- CH₃NCH* + O* -> CH₃NC* + OH* on Mo (321): r²SCAN+rVV10//rev-vdW-DF2 (remark: the same calculation in rev-vdW-DF2 missed its lab check) activation barrier from the separately adsorbed reactants 1.49 eV
- c-[CCCH₂CH₂CHCHCH₂CH]* + O* → c-[CCCH₂CH₂CCHCH₂CH]* + OH* on Ru(0001): RPBE//rev-vdW-DF2 activation barrier from the separately adsorbed reactants 1.47 eV
- IrH(CO)₃* + H* -> Ir(CO)₃* + H₂* on Ir (111): r²SCAN+rVV10//rev-vdW-DF2 (remark: the same calculation in rev-vdW-DF2 missed its lab check; a lower path, on which other bonds change too, may exist) activation barrier from the separately adsorbed reactants 1.14 eV
- Rh(CH₂CHCH₂)₂* + O* -> Rh(CH₂CHCH₂)* + CH₂CHCH₂O* on Rh (111): r²SCAN+rVV10//rev-vdW-DF2 (remark: the same calculation in rev-vdW-DF2 missed its lab check; only an estimate, as no saddle converged; the slab's lower magnetic state isn't used) activation barrier from the separately adsorbed reactants 1.43 eV